Computed values

HSE06-D3(BJ)//r²SCAN+rVV10 predicts that the etch step (*Si)SiH3 + HF(g) + H2O(g) → *SiH + H2O(g) + SiH3F(g) (HF breaking the last Si-Si back bond, with H2O as the proton's relay) on H-terminated Si(111) (one H per surface Si atom) (1.15 nm² cell) (remark: r2SCAN+rVV10 missed its lab check on barriers) has an E(TS) − E(adsorbed reactants) of 1.37 eV, an energy of the transition state with respect to the infinitely separated reactants of 0.71 eV and a backward barrier from the surface-bound products of 1.86 eV.
HSE06-D3(BJ)//r²SCAN+rVV10 gives the etch step (*CH2)(*O)2SiF + HF(g) + HF(g) → (*CH2)(*O)SiF2 + *OH + HF(g) (HF breaking the Si-O back bond, with a second HF as the proton's relay; CH2 in place of one of the site's O neighbours) on α-cristobalite SiO2 cut along the (101) plane and hydroxylated to 4.9 Q³ Si–OH groups per nm² (1.63 nm² cell) (remark: r2SCAN+rVV10 missed its lab check on barriers; a higher saddle may lie on the way) an E(TS) − E(adsorbed reactants) of 1.83 eV, an energy of the transition state with respect to the infinitely separated reactants of 0.56 eV and a backward barrier from the surface-bound products of 0.84 eV.